trigonal Ag₂NiTi₂S₆ in #162 by r2SCAN -> heat of formation -0.91 eV per atom
orthorhombic Ba₃PaF₁₀ in #63 by r2SCAN -> heat of formation -4.20 eV per atom
tetragonal LiMgAlH₆ in #102 by r2SCAN -> heat of formation -0.24 eV per atom; vs observed: LiMgAlH6 (P321): formation enthalpy -186.4 kJ/mol
tetragonal NbMn₄Ni₁₅ in #123 by r2SCAN -> heat of formation -0.21 eV per atom
trigonal CaLaPd₂Ga₂ in #164 by r2SCAN -> heat of formation -0.79 eV per atom
monoclinic Sr₁₁Os₄O₂₄ in #15 by r2SCAN -> heat of formation -2.40 eV per atom
trigonal AcScTeO₆ in #149 by r2SCAN -> heat of formation -2.73 eV per atom
Fr2LiCmI6 in Fm-3m by r²SCAN+rVV10 -> heat of formation -1.62 eV per atom
triclinic La₂Bi₇O₁₄ in #1 by r²SCAN+rVV10 -> heat of formation -1.81 eV per atom
Mg3AlB8 in P6/mmm by r2SCAN -> heat of formation -0.18 eV per atom
bayerite aluminium hydroxide in #14 by r²SCAN+rVV10 -> heat of formation -1.91 eV per atom; vs observed: Al(OH)3 (phase not stated): formation enthalpy -1277 kJ/mol (298 K)
orthorhombic NdGeSi in #74 by r2SCAN -> heat of formation -0.65 eV per atom
hexagonal Sc₂TeSe in #194 by r2SCAN -> heat of formation -1.61 eV per atom
monoclinic Hf₂Ga₂Al₃ in #12 by r2SCAN -> heat of formation -0.44 eV per atom
orthorhombic BaTeSe₃ in #62 by r²SCAN+rVV10 -> heat of formation -1.03 eV per atom
rhombohedral Dy₃TmS₆ in #148 by r²SCAN+rVV10 -> heat of formation -2.40 eV per atom
trigonal Zr₃Fe₂Cu₂P₄ in #164 by r2SCAN -> heat of formation -0.88 eV per atom
tetragonal La₄Co in #141 by r2SCAN -> heat of formation -0.05 eV per atom
triclinic C₆H₁₁N₁₅O₆ in #2 by r²SCAN+rVV10 -> heat of formation -0.05 eV per atom
FeZrSbO6 in P312 by r²SCAN+U -> heat of formation -2.36 eV per atom
tetragonal VNi₂Zn in #123 by r2SCAN -> heat of formation -0.22 eV per atom
orthorhombic Mn₃NiP₂ in #26 by r2SCAN -> heat of formation -0.61 eV per atom
monoclinic Ca₄BiAsI₂ in #10 by r²SCAN+rVV10 -> heat of formation -1.49 eV per atom
monoclinic LiLaNpO₅ in #15 by r²SCAN+U -> heat of formation -3.13 eV per atom
Sc2Ni2Al in Immm by r2SCAN -> heat of formation -0.59 eV per atom
CsSr(N3)3 in C2/c by r2SCAN -> heat of formation -0.22 eV per atom
cubic SrLa₁₂Ni₆ in #204 by r2SCAN -> heat of formation -0.16 eV per atom
ThBe13 in Fm-3c by r2SCAN -> heat of formation -0.17 eV per atom
NiTeF6 in R-3 by r²SCAN+U -> heat of formation -2.16 eV per atom
orthorhombic AgZn in #65 by r2SCAN -> heat of formation -0.03 eV per atom; vs observed: AgZn (β-brass (B2), Pm-3m): formation enthalpy -6.27 kJ/mol (298 K)
trigonal KLi₂AcAs₂ in #164 by r²SCAN+rVV10 -> heat of formation -1.07 eV per atom
Ba3Pd8Au in R3m by r2SCAN -> heat of formation -0.47 eV per atom